DFT results

| Compound | Symmetry | Case | Method | Result |
|---|---|---|---|---|
| rhombohedral Ga4Pd2Sc | R-3m | under uniaxial strain of +2% in the [11-20] direction | PET-OMAD-S (machine-learned potential) | E(ε) − E(0) 1.891 meV per atom; σ (uniaxial, tension positive) 1.907 GPa |
| trigonal SnNb2Pb3O9 | P-3m1 | - | hybrid DFT (HSE06) | cell volume per atom 13.4 Å3/atom |
| Mn7Fe2O6 | C2/m | - | hybrid DFT (HSE06) | calculated energy gap 0.00 eV |
| trigonal BiInRbH | P3m1 | - | DFT (LDA) | min. optical phonon freq. at Γ (imag. as negative) 70.41 cm^-1 |